Computed values

According to r²SCAN, the (101) surface of Li7AgGa8Te16 (P-4) has an E_surf of 0.47 J/m². At the r²SCAN level, the (112) surface of Mn4FeCo3 (Immm) shows an E_surf of 2.51 J/m².